Computed values

crystal & case & theory & remark & result \\
\hline
the reaction Ir(acac)(CO)2* → Ir(acac)(CO)* + CO* on Ir(211) precovered with 6.6 CH3 per nm² & 1.82 nm² cell, acac: acetylacetonate & harmonic transition-state theory on rev-vdW-DF2 & this method missed its lab check on clean surfaces' barriers; may be too fast, as any rise to the separated fragments isn't counted & log10 k$_f$(200 °C) in s⁻¹ 11.9; log10 k$_f$(300 °C) in s⁻¹ 12.1; log10 k$_f$(400 °C) in s⁻¹ 12.2; common logarithm of the reaction probability per surface collision from the gas phase at 300 °C, layer blocking not included 0.0 \\
amorphous HfO2 with 6.7 OH per nm² & reaction O-AlCl2* + H2O → O-AlCl(OH)* + HCl (co-reactant's ligand exchange; following O-H* + AlCl3 → O-AlCl2* + HCl; the grafted Al is bonded to one O and one OH of the surface), 1.19 nm² cell & transition-state theory on rev-vdW-DF2//r²SCAN+rVV10 & r2SCAN+rVV10 missed its lab check on barriers; a lower path may exist; one patch of a glass that a learned potential made; the barrier may be largely the molecule's release from another site; the products lie above the transition state & log10 of the gas-surface reaction rate per available site (s⁻¹) at a reactant partial pressure of 1 Torr and 100 °C -1.7; log10 of the gas-surface reaction rate per available site (s⁻¹) at a reactant partial pressure of 1 Torr and 200 °C -0.9; log10 of the gas-surface reaction rate per available site (s⁻¹) at a reactant partial pressure of 1 Torr and 300 °C -0.4; log10 of the gas-surface reaction rate per available site (s⁻¹) at a reactant partial pressure of 1 Torr and 400 °C 0.1; base-10 logarithm of the forward reaction rate constant (s⁻¹) from the adsorbed complex at 100 °C -0.9; base-10 logarithm of the forward reaction rate constant (s⁻¹) from the adsorbed complex at 200 °C 2.1 \\
third transition state in the aqueous oxidation of the Si-H bond of SiF3-H by ClO⁻ & 3 further explicit waters, etchant at 1 mol/L, multistep oxidation; at this point: H-O forms, Si-H breaks and O-Cl breaks & ωB97M-V/SMD//B3LYP-D4 & - & bond order (Wiberg) of the Si–H linkage to the departing fragment 0.50; intrinsic atomic orbital (IAO) charge on the Si center 1.81 e; IAO charge q(H) of the leaving atom -0.17 e \\
low quartz (SiO$_2$) & nearest-neighbor $\mathrm{Cu_{i}}$–$\mathrm{Sn_{Si}}$ pair, charge +2, spin 1/2, about C1 symmetry, nucleus: O with 2 Si at 1.68 Å and 1 Cu at 1.91 Å, 1.91 Å from the atom with the most spin & HSE06 & - & isotropic ¹⁷O hyperfine constant A$_{iso}$ -29.8 MHz; anisotropic part b of the ¹⁷O hyperfine interaction (A∥ = a$_{iso}$ + 2b) -9.40 MHz; ¹⁷O quadrupole coupling constant 5.28 MHz; nuclear quadrupole coupling asymmetry η 0.52; net spin within the atom's Voronoi cell 0.047 electrons; l = 0 projected spin population in the atom's PAW sphere 0.004 electrons \\
clean NiSi(010) slab (Miller indices referred to the Pnma cell with b shortest) & Si atom (bonded to 2 C and 2 Cl) of intact adsorbed SiMe2Cl2, adsorbed at an areal density of 0.89/nm² & r²SCAN ΔSCF on r²SCAN+rVV10 geometries & not checked against measurements; the thin slab distorts; the surface is metastable, as it has a lower form; at best metastable, as a reacted form is lower & core-level Si 2p3/2 binding-energy shift (relative to Si bonded to 2 C and 2 Cl in gaseous SiMe2Cl2, after adding the adsorbate-free surface's work function) -0.74 eV; initial-state part of the Si 2p3/2 shift (relative to Si bonded to 2 C and 2 Cl in gaseous SiMe2Cl2, after adding the adsorbate-free surface's work function) 1.14 eV; final-state (screening) part of the Si 2p3/2 shift (relative to Si bonded to 2 C and 2 Cl in gaseous SiMe2Cl2, after adding the adsorbate-free surface's work function) -1.88 eV \\
Si & nearest-neighbor $\mathrm{S_{Si}}$–$\mathrm{Ga_{Si}}$ pair, total spin moment of 0 μB in the +1 charge state and 1 μB in the 0 charge state & HSE06 & - & total mass-weighted distortion ΔQ (+1/0) 0.88 amu^½ Å; maximum atomic displacement between charge states +1 and 0 0.07 Å \\
Ga$_2$O$_3$ in the amorphous phase & Ga atom (bonded to 5 O at 1.84 to 2.23 Å), quenched sample no. 8, free of defects & r2SCAN & such values missed their lab check; a learned potential made the glass & ⁷¹Ga NMR quadrupolar coupling parameter C_Q 16.1 MHz; asymmetry parameter of the nuclear quadrupole interaction 0.41 \\
SF$_6$ adsorbate on a fluorinated anatase TiO$_2$(101) slab with 5.2 nm⁻² terminal F and 5.2 nm⁻² bridging F & molecular adsorption, coverage 0.86 nm⁻² & HSE06-D3//r²SCAN+rVV10 & not checked against measurements & adsorption energy E$_{ads}$ (negative = exothermic) -0.24 eV \\
MgO & nearest-neighbor $\mathrm{Sc_{Mg}}$–$\mathrm{Al_{Mg}}$ pair, charge +1, spin 1/2, about C2v symmetry, nucleus: Al with 6 O at 1.93 to 1.99 Å, part of the defect, 3.02 Å from the atom with the most spin & PBEsol on HSE06 geometries & the isotropic part lacks core polarization & ²⁷Al Fermi contact coupling A$_{iso}$ 116 MHz; b(²⁷Al) = (A$_∥$ − A$_{iso}$)/2 0.34 MHz \\
amorphous In-Zn-O with In:Zn = 1:5 & In atom (neighbours O at 2.15, 2.16, 2.21, 2.22, 2.26 and 2.31 Å; nearest metal Zn at 2.98 Å; 5.68 Å from the defect) at an O vacancy holding one H (charge 0; as H on metal; the missing O was bonded to 1 In and 3 Zn; nearest metals Zn at 1.9 Å, Zn at 2.2 Å, Zn at 2.2 Å, In at 2.7 Å and Zn at 3.1 Å) & r2SCAN & not checked against measurements; a learned potential made the glass; it may ionize in a larger cell; this method's Ga and In couplings were 30 to 70% too small in two measured radicals; the isotropic part lacks core polarization; this form is never the stable one in HSE06 & ¹¹⁵In isotropic hyperfine coupling constant 66.5 MHz; A$_{min}$(¹¹⁵In) (hyperfine principal value of smallest magnitude) 66.3 MHz; A$_{mid}$(¹¹⁵In) (hyperfine principal value of intermediate magnitude) 66.5 MHz; A$_{max}$(¹¹⁵In) (hyperfine principal value of largest magnitude) 66.7 MHz \\
polar orthorhombic (Pca21) HfO2 with Sc on 6.25% of the cation sites and compensating vacancies on 1.56% of the O sites & (111) film at +3% biaxial strain, one quasi-random Hf30Sc2O63 cell, lowest unconstrained path found for polarization reversal in 32 formula units & r²SCAN+rVV10 & the saddle is unconfirmed & transition-state cell volume normalised by the number of cation sites 33.81 Å³; computed band gap E$_g$ (at the transition state) 4.38 eV \\
a 5-atom Ni cluster on β-Si3N4(10-10) with 4.5 NH2 and 4.5 NH per nm² & lowest form found, unreacted with the surface & rev-vdW-DF2 & the same calculation in r2SCAN+rVV10 missed its lab check; an atom lies within the surface; rests on an intact structure that is metastable against reacting with the surface; the program warned about an electronic state & energy released per atom on forming the adsorbed cluster from free gas-phase atoms (positive if exothermic) 3.15 eV \\
MoOI$_3$/Mo$_5$Si$_3$(110) (Si-terminated) & - & rev-vdW-DF2 & - & adsorption zero-point energy difference, adsorbed minus free state 0.03 eV; q$_{ads}$ (Bader) -1.42 e; adsorbate-induced work function change, one adsorbate per 1.01 nm² 0.46 eV; highest harmonic vibrational frequency of the adsorbate 704 cm-1 \\
amorphous In-Zn oxide (In:Zn = 1:3) & O atom (bonded to 4 Zn; 3.33 Å from the defect) at an O vacancy with one H 3.9 Å away (charge -1; as H on metal; the missing O was bonded to 1 In and 3 Zn; the metals nearest to the vacant site are Zn at 1.5 Å, Zn at 1.7 Å, Zn at 1.8 Å, Zn at 2.6 Å and Zn at 2.9 Å) & r2SCAN & not checked against measurements; a learned potential made the glass; metals trap two of the electrons, and in HSE06 such forms are almost never as stable as charge +1; without the cell's charged background, about 0.2 eV higher per unit of positive charge; with the core hole its sign may differ & initial-state O 1s core-level binding energy shift relative to the O average in the defect-free film -0.28 eV; initial-state chemical shift of the O 1s XPS binding energy from the same atom's defect-free value 0.08 eV \\
a-InGaZnO (In:Ga:Zn = 3:2:1) & O atom (of a hydroxyl; neighbours Ga at 1.88 Å (which has 4 O), Zn at 2.07 Å (5 O); H at 0.969 Å; 0.97 Å from the defect) at interstitial H (charge +1; as a hydroxyl; nearest metals Ga at 2.4 Å, Zn at 2.5 Å, Ga at 2.8 Å, Zn at 2.9 Å and Ga at 3.1 Å), broadened by 1 eV, energy scale aligned to the experimental peak of ZnO & LAK with a full core hole on r²SCAN geometries & such values missed their lab check; a learned potential made the glass & rising-edge energy at 0.25 Mb in the O K-edge absorption spectrum 533.79 eV; center of gravity of the O K-edge absorption from 528 to 548 eV 539.17 eV; O K-edge NEXAFS peak energy (sole peak) 535.9 eV \\
the aqueous oxidation of the Si-H bond of SiH(CH3)2-H (a cluster model of hydrogen-rich SiC or SiCO) by H2O2 & 3 further explicit waters, etchant at 1 mol/L, one-step oxidation & DLPNO-CCSD(T)/CBS//B3LYP-D4 plus ωB97M-V/SMD solvation & this method missed its lab check; the change with temperature is unreliable; another saddle is lower in this method & log10 of the reaction rate per bond in 1/s from the Eyring equation at 80 °C with 1 M etchant -11.0 \\